{"formula": "CaPd4P2", "sg": "P42/mnm", "case": "substitutional La impurity at the Ca site, on 1 of 4 sublattice sites", "xc": "r²SCAN+SOC", "D(E) averaged from about 0.4 eV below to about 0.4 eV above EF [states/eV per atom]": 0.512}
{"formula": "Nb3W4Mo(110) slab", "sg": "P4mm", "case": "11.2 Å thick", "xc": "GGA-PBEsol", "D(E) averaged from about 0.2 eV below to about 0.2 eV above EF [states/eV per atom]": 0.728}
{"formula": "In2Ga5Sb7", "sg": "R3m", "case": "neutral Ga vacancy (site 4 of 5), 42-atom cell", "xc": "SOGGA11", "remark": "doubtful", "total magnetization of the cell [Bohr magnetons]": 0.431, "max. atomic spin moment ms [Bohr magnetons]": 0.036}
{"formula": "BaMn2Bi2", "sg": "I4/mmm", "xc": "HSEsol", "remark": "not the ground state", "net magnetic moment μ [μB/atom]": 1.89}